First-principles data

Se8Sn3V (P2/m) by rVV10 (remark: without LO-TO splitting) -> highest zone-center phonon frequency 227 cm-1